formula; symmetry; functional; result
B19 IrMo; -; r2SCAN meta-GGA; "Drude plasma frequency in the a direction 7.1 eV; plasma frequency along the b axis 7.3 eV; ħω_p,c 6.6 eV"
GeLaNRu2; Cmcm, #63; r2SCAN meta-GGA; "Drude plasma frequency in the a direction 2.7 eV; plasma frequency along the b axis 3.6 eV; ħω_p,c 3.8 eV"
Ag4MgY5; P4/mmm, #123; r2SCAN meta-GGA; "Drude plasma frequency in the a direction 4.3 eV; ħω_p,c 3.8 eV"
Fe13Si3; Pm-3m, #221; DFT (PBEsol); "majority-spin plasma energy 2.5 eV; majority-spin DOS at EF 0.53 per eV per atom; majority-spin electron–phonon coupling constant λ 0.28; majority-spin transport electron-phonon coupling constant 0.30; ħω_p (minority spin) 2.0 eV; minority-spin density of states at the Fermi level 0.30 per eV per atom"
InIr4MgSc2; P4/mmm, #123; r2SCAN meta-GGA; "Drude plasma frequency in the a direction 5.3 eV; ħω_p,c 5.3 eV"
BiLaS; P4/nmm, #129; r2SCAN meta-GGA; "ħω_p 5.1 eV; root mean square electron velocity on the Fermi surface 1.49 ×10⁶ m/s; density of states at the Fermi level for both spins 0.13 per eV per atom; electron-phonon coupling parameter λep 0.25; λtr 0.32; λtr-weighted median phonon energy 13 meV"
Ge2Pd2Th; I4/mmm, #139; PBEsol+SOC; "Drude plasma frequency in the a direction 4.2 eV; ħω_p,c 6.0 eV"
BaIr2B2; I4/mmm; r2SCAN meta-GGA; "Drude plasma frequency in the a direction 3.5 eV; ħω_p,c 2.6 eV"